Computed values

SevenNet-0 (machine-learned potential) run on LaScRhSi2 [I-4m2], neutral Rh vacancy, 25-atom cell, from the pure elements finished: E_f = 2.21 eV
GGA-PBEsol run on Ti4GeC2P [P-6m2], point defect V_{C} (q = 0), 32 atoms per supercell, pure elements as reference finished: E_f = 2.79 eV